When Y$_{3}$Rh$_{2}$Ge [Immm] is calculated with r²SCAN, the cell volume per atom is 21.5 Å^3/atom.